With detailed balance with unit sticking on optB88-vdW//rev-vdW-DF2, we obtain for HfF3 on Si-terminated HfSi(210) (b < c < a setting) (remark: the same calculation in rev-vdW-DF2 missed its lab check on binding energies) a base-10 logarithm of the desorption rate constant in s⁻¹ at 200 °C of -16.3, a base-10 logarithm of the desorption rate constant in s⁻¹ at 300 °C of -10.4 and a base-10 logarithm of the desorption rate constant in s⁻¹ at 400 °C of -6.3.
Calculations on CH2CF2 adsorbed on Rh(100) with detailed balance with unit sticking on r²SCAN+rVV10//rev-vdW-DF2 (remark: the same calculation in rev-vdW-DF2 missed its lab check on binding energies) yield a base-10 logarithm of the desorption rate constant in s⁻¹ at 200 °C of -0.8, a base-10 logarithm of the desorption rate constant in s⁻¹ at 300 °C of 2.3 and a base-10 logarithm of the desorption rate constant in s⁻¹ at 400 °C of 4.4.
With detailed balance with unit sticking on RPBE//rev-vdW-DF2, we obtain for AlH2F(ads) on NiAl(100) with Al termination (remark: the same calculation in rev-vdW-DF2 missed its lab check on binding energies) a base-10 logarithm of the desorption rate constant in s⁻¹ at 200 °C of -5.7, a base-10 logarithm of the desorption rate constant in s⁻¹ at 300 °C of -1.8 and a base-10 logarithm of the desorption rate constant in s⁻¹ at 400 °C of 0.9.
With detailed balance with unit sticking on RPBE//rev-vdW-DF2, we obtain for C2H4 on the Al-terminated (110) surface of D0₂₃ ZrAl3 (remark: the same calculation in rev-vdW-DF2 missed its lab check on binding energies) a base-10 logarithm of the desorption rate constant in s⁻¹ at 200 °C of 11.2, a base-10 logarithm of the desorption rate constant in s⁻¹ at 300 °C of 12.1 and a base-10 logarithm of the desorption rate constant in s⁻¹ at 400 °C of 12.8.
Calculations on c-[C(CHCH3)CHCHCHCH] adsorbed on Ni2Al3(10-11) with Al termination with detailed balance with unit sticking on rev-vdW-DF2 (remark: this method missed its lab check on binding energies) yield a base-10 logarithm of the desorption rate constant in s⁻¹ at 200 °C of -11.6, a base-10 logarithm of the desorption rate constant in s⁻¹ at 300 °C of -6.4 and a base-10 logarithm of the desorption rate constant in s⁻¹ at 400 °C of -2.8.
Calculations on CH4 adsorbed on Al/Cu-terminated θ-CuAl2 (101) slab with detailed balance with unit sticking on r²SCAN+rVV10//rev-vdW-DF2 (remark: the same calculation in rev-vdW-DF2 missed its lab check on binding energies) yield a base-10 logarithm of the desorption rate constant in s⁻¹ at 200 °C of 11.3, a base-10 logarithm of the desorption rate constant in s⁻¹ at 300 °C of 11.3 and a base-10 logarithm of the desorption rate constant in s⁻¹ at 400 °C of 11.3.
Calculations on Al(N(CH3)2)3 adsorbed on Al/Ru-terminated RuAl(110) with detailed balance with unit sticking on rev-vdW-DF2 (remark: this method missed its lab check on binding energies) yield a base-10 logarithm of the desorption rate constant in s⁻¹ at 200 °C of -11.1, a base-10 logarithm of the desorption rate constant in s⁻¹ at 300 °C of -5.6 and a base-10 logarithm of the desorption rate constant in s⁻¹ at 400 °C of -1.8.
Calculations on Si2H6 adsorbed on the Si/Ti termination of Ti5Si3(0001) with detailed balance with unit sticking on rev-vdW-DF2 (remark: this method missed its lab check on binding energies; the program warned about an electronic state) yield a base-10 logarithm of the desorption rate constant in s⁻¹ at 200 °C of -10.0, a base-10 logarithm of the desorption rate constant in s⁻¹ at 300 °C of -5.3 and a base-10 logarithm of the desorption rate constant in s⁻¹ at 400 °C of -2.1.
Calculations on Hf(N(CH3)2)3(C5H5) adsorbed on the mixed Hf–N termination of HfN(100) with detailed balance with unit sticking on rev-vdW-DF2 (remark: this method missed its lab check on binding energies; some starts fell apart, so it may be short-lived) yield a base-10 logarithm of the desorption rate constant in s⁻¹ at 200 °C of -1.4, a base-10 logarithm of the desorption rate constant in s⁻¹ at 300 °C of 2.7 and a base-10 logarithm of the desorption rate constant in s⁻¹ at 400 °C of 5.6.
Calculations on vtms adsorbed on Al/Cu-terminated η2-CuAl(001) (axes b < c < a) (vtms: vinyltrimethylsilane, SiC5H12) with detailed balance with unit sticking on optB88-vdW//rev-vdW-DF2 (remark: the same calculation in rev-vdW-DF2 missed its lab check on binding energies) yield a base-10 logarithm of the desorption rate constant in s⁻¹ at 200 °C of -0.9, a base-10 logarithm of the desorption rate constant in s⁻¹ at 300 °C of 2.4 and a base-10 logarithm of the desorption rate constant in s⁻¹ at 400 °C of 4.7.
Calculations on Al(CH3)2F adsorbed on Pt(111) with detailed balance with unit sticking on RPBE//rev-vdW-DF2 (remark: the same calculation in rev-vdW-DF2 missed its lab check on binding energies; a bond is so stretched that an adsorbate may be little more than its pieces) yield a base-10 logarithm of the desorption rate constant in s⁻¹ at 200 °C of 7.7, a base-10 logarithm of the desorption rate constant in s⁻¹ at 300 °C of 9.5 and a base-10 logarithm of the desorption rate constant in s⁻¹ at 400 °C of 10.7.